compound; system; method; remark; reaction energy (to the separated products) [eV]; reaction energy (to the adsorbed products, before desorption) [eV]; desorption energy of the gaseous product [eV]
GaN (10-10) surface, otherwise clean; reaction C2H5* + H* → C2H6(g) (recombinative desorption) at two bonded surface atoms (Ga-C2H5 and N-H), 1.32 nm² cell; HSE06-D3(BJ)//r2SCAN+rVV10; not checked against measurements; 1.84; 1.40; 0.44